Calculated properties

| formula | case | theory | remark | solute segregation energy, referenced to a substitutional site in bulk Ir (negative values favour segregation) [eV] |
|---|---|---|---|---|
| tungsten impurity at the CSL Σ9 (221)[1-10] symmetric tilt boundary in fcc iridium | solute on the Ir site 1.7 Å away from the interface plane, boundary area of 0.89 nm² per solute atom | DFT (r2SCAN) | this method missed its lab check | 0.18 |